Compound  Space group  System  Theory  WF [eV]  measured
rhombohedral ZrHfCN  R3m, rhombohedral  (10-11) slab, terminated by N over Hf  r²SCAN  4.48  -
cubic Co5NiS8  F-43m, cubic  (111) slab, terminated by a half-occupied layer of Co over Co and 3 S  r²SCAN  4.79  -
Zr3Zn3N  Fd-3m  (100) surface, ending in 4 Zr over Zr  r²SCAN  3.49  -
monoclinic Nb6C5  -  (010) slab, terminated by a half-occupied layer of Nb2C over 2 C  r²SCAN  3.33  -
hexagonal SnNiY  P-62m, hexagonal  (10-10) slab, terminated by a half-occupied layer of SnNiY over Sn  r²SCAN  3.88  -
Heusler Ni2ZrIn  Fm-3m  (100) surface, ending in ZrIn over 2 Ni  r²SCAN  3.98  -
Mg  I4/mmm  (100) surface, ending in half a plane of Mg over Mg  r²SCAN  3.61  Mg (phase not stated): work function 3.66 eV (relatively uncertain value, photoemission)
tetragonal Al8NiSc2  P4/mmm, tetragonal  (100) slab, terminated by Sc2NiAl3 over 5 Al  r²SCAN  4.00  -